First-principles data

Crystal	System	Method	Remark	Result
H-adsorbed Ni(110) (θ = 17.7 H/nm², initially adsorbate-free surface)	reaction 1/2 H2(g) → H(surface), periodic surface cell, 0.68 nm² in area	r2SCAN+rVV10	this method missed its lab check; its electronic state is in doubt	mean energy change of the reaction on going from zero to this coverage -0.48 eV; mean reaction energy between 11.8 nm⁻² and this coverage -0.43 eV
(0001)-oriented α-phase Al2O3 (initially adsorbate-free) with 2 F substituted per O removed, at 7.3 O removed per nm²	reaction O(surface) + 2 HF(g) → 2 F(surface) + H2O(g), periodic surface cell, 1.37 nm² in area	RPBE//r2SCAN+rVV10	not checked against measurements; a rebuilt layer, which a real surface needn't reach	mean energy change of the reaction on going from zero to this coverage -1.99 eV; mean reaction energy between 5.1 nm⁻² and this coverage -1.33 eV
clean TiN(100) surface after uptake of 2.8 Br atoms/nm²	reaction 1/2 Br2(g) → Br(surface), periodic surface cell, 0.71 nm² in area	r2SCAN+rVV10	not checked against measurements	mean energy change of the reaction on going from zero to this coverage -2.40 eV; mean reaction energy between 1.4 nm⁻² and this coverage -2.27 eV
Si0.5Ge0.5(100), with OH on each dimer's Si and H on its Ge, on alternate sides of the row, after replacing 0.8 OH per nm² by F	reaction OH(surface) + HF(g) → F(surface) + H2O(g), periodic surface cell, 1.23 nm² in area	r2SCAN+rVV10	this method missed its lab check on metals; one random arrangement of the alloy	mean energy change of the reaction on going from zero to this coverage -0.40 eV
initially bare Al(110), after adsorbing 8.9 I per nm²	reaction HI(g) → I(surface) + 1/2 H2(g), 0.90 nm² cell	rev-vdW-DF2//r2SCAN+rVV10	r2SCAN+rVV10 missed its lab check; a rebuilt layer, which a real surface needn't reach	mean energy change of the reaction on going from zero to this coverage -1.40 eV
initially bare MgO(100) with 0.7 O per nm² removed and 2 Cl put in place of each	reaction O(surface) + 2 HCl(g) → 2 Cl(surface) + H2O(g), periodic surface cell, 1.41 nm² in area	HSE06//r2SCAN+rVV10	not checked against measurements	mean energy change of the reaction on going from zero to this coverage -0.77 eV
F-adsorbed Ir(111) (θ = 1.3 F/nm², initially adsorbate-free surface)	reaction HF(g) → F(surface) + 1/2 H2(g), periodic surface cell, 0.76 nm² in area	RPBE//r2SCAN+rVV10	r2SCAN+rVV10 missed its lab check	mean energy change of the reaction on going from zero to this coverage 0.50 eV
Si(110) with top-site H termination (one H per top Si atom) and 2.4 Br per nm² substituted for H	reaction H(surface) + 1/2 Br2(g) → Br(surface) + 1/2 H2(g), periodic surface cell, 1.25 nm² in area	r2SCAN+rVV10	this method missed its lab check on metals	mean energy change of the reaction on going from zero to this coverage -1.41 eV
clean rutile TiO2(110) surface after O → 2 F exchange at 7.8 O sites per nm²	reaction O(surface) + F2(g) → 2 F(surface) + 1/2 O2(g), periodic surface cell, 1.15 nm² in area	r2SCAN+rVV10	not checked against measurements; a rebuilt layer, which a real surface needn't reach; sensitive to the slab's thickness	mean energy change of the reaction on going from zero to this coverage -4.56 eV
bare 2×1-reconstructed diamond(100), dimers symmetric, following fluorine adsorption to 19.8 × 10¹⁴ cm⁻²	reaction F(g) → F(surface), periodic surface cell, 1.01 nm² in area	r2SCAN+rVV10	this method missed its lab check on metals; a rebuilt layer, which a real surface needn't reach; r2SCAN+rVV10's magnetism here may be an artefact; this coverage is unstable against its neighbours, or a lower structure was missed	mean energy change of the reaction on going from zero to this coverage -4.04 eV
N-adsorbed Ru(0001) (θ = 1.3 N/nm², initially adsorbate-free surface)	reaction N(g) → N(surface), periodic surface cell, 0.76 nm² in area	RPBE//r2SCAN+rVV10	r2SCAN+rVV10 missed its lab check	mean energy change of the reaction on going from zero to this coverage -5.84 eV
4H-SiC(0001), with one H on each top Si atom, after adsorbing 1.0 HF per nm²	reaction HF(g) → HF(surface, split or whole), periodic surface cell, 0.98 nm² in area	(RPA+rSE)@PBEsol//r2SCAN+rVV10	r2SCAN+rVV10 missed its lab check on metals; a rebuilt layer, which a real surface needn't reach; on the hexagonally stacked one of this polytype's two terraces	mean energy change of the reaction on going from zero to this coverage -0.08 eV
initially bare (10-10)-oriented AlN after a surface uptake of 6.5 × 10¹⁴ HBr/cm²	reaction HBr(g) → HBr(surface, split or whole), periodic surface cell, 0.93 nm² in area	rev-vdW-DF2//r2SCAN+rVV10	not checked against measurements	mean energy change of the reaction on going from zero to this coverage -2.82 eV; mean reaction energy between 4.3 nm⁻² and this coverage -1.81 eV
H-adsorbed Cu(111) (θ = 4.6 H/nm², initially adsorbate-free surface)	reaction 1/2 H2(g) → H(surface), periodic surface cell, 0.66 nm² in area	r2SCAN+rVV10	this method missed its lab check	mean energy change of the reaction on going from zero to this coverage -0.37 eV; mean reaction energy between 1.5 nm⁻² and this coverage -0.36 eV
amorphous HfO2 with 6.7 × 10¹⁴ OH cm⁻² originally, after conversion of 0.8 × 10¹⁴ cm⁻² of them to F	reaction OH(surface) + 1/2 F2(g) → F(surface) + 1/2 O2(g) + 1/2 H2(g), periodic surface cell, 1.20 nm² in area	r2SCAN+rVV10	not checked against measurements; one patch of a glass that a learned potential made	mean energy change of the reaction on going from zero to this coverage -1.08 eV
initially bare Ge(100), with buckled dimers (p(2×2)), after adsorbing 12.5 N per nm²	reaction 1/2 N2(g) → N(surface), 1.28 nm² cell	r2SCAN+rVV10	this method missed its lab check on metals; a rebuilt layer, which a real surface needn't reach	mean energy change of the reaction on going from zero to this coverage 0.03 eV; mean reaction energy between 9.4 nm⁻² and this coverage -0.07 eV
clean NiAl(110) surface after uptake of 17.3 H atoms/nm²	reaction 1/2 H2(g) → H(surface), periodic surface cell, 0.92 nm² in area	rev-vdW-DF2//r2SCAN+rVV10	r2SCAN+rVV10 missed its lab check	mean energy change of the reaction on going from zero to this coverage -0.12 eV; mean reaction energy between 13.0 nm⁻² and this coverage 0.01 eV
initially bare cubic TaN(100), after adsorbing 1.3 Cl per nm²	reaction HCl(g) → Cl(surface) + 1/2 H2(g), 0.77 nm² cell	RPBE//r2SCAN+rVV10	not checked against measurements; the starting surface has a lower form	mean energy change of the reaction on going from zero to this coverage -1.61 eV
Cl-adsorbed Ag(111) (θ = 1.2 Cl/nm², initially adsorbate-free surface)	reaction HCl(g) → Cl(surface) + 1/2 H2(g), periodic surface cell, 0.86 nm² in area	RPBE//r2SCAN+rVV10	r2SCAN+rVV10 missed its lab check	mean energy change of the reaction on going from zero to this coverage -0.28 eV
HF/In2O3(111) (bixbyite phase, coverage 3.4 nm⁻², clean starting surface)	reaction HF(g) → HF(surface, split or whole), periodic surface cell, 1.78 nm² in area	RPBE//r2SCAN+rVV10	not checked against measurements; a rebuilt layer, which a real surface needn't reach	mean energy change of the reaction on going from zero to this coverage -1.03 eV; mean reaction energy between 1.7 nm⁻² and this coverage -0.65 eV
rearranged form of bare C54-TiSi2(001), after adsorbing 23.0 H per nm²	reaction H(g) → H(surface), 1.57 nm² cell	r2SCAN+rVV10	not checked against measurements; a rebuilt layer, which a real surface needn't reach	mean energy change of the reaction on going from zero to this coverage -2.48 eV
Mo(110) precovered with 0.5 ML O in threefold hollow sites (2×1), with 3.6 F/nm² then adsorbed	reaction F(g) → F(surface), periodic surface cell, 1.12 nm² in area	r2SCAN+rVV10	this method missed its lab check	mean energy change of the reaction on going from zero to this coverage -4.96 eV
reconstruction of the clean β-phase Ga2O3 (010) face, with 7.3 O removed per nm² and 2 Cl put in place of each	reaction O(surface) + 2 HCl(g) → 2 Cl(surface) + H2O(g), periodic surface cell, 1.37 nm² in area	RPBE//r2SCAN+rVV10	not checked against measurements; a rebuilt layer, which a real surface needn't reach	mean energy change of the reaction on going from zero to this coverage -0.92 eV; mean reaction energy between 5.1 nm⁻² and this coverage -0.45 eV
initially bare monoclinic ZrO2 (-111) surface at a HF coverage of 3.0 nm⁻²	reaction HF(g) → HF(surface, split or whole), periodic surface cell, 1.33 nm² in area	HSE06//r2SCAN+rVV10	not checked against measurements; a rebuilt layer, which a real surface needn't reach	mean energy change of the reaction on going from zero to this coverage -1.70 eV; mean reaction energy between 1.5 nm⁻² and this coverage -1.64 eV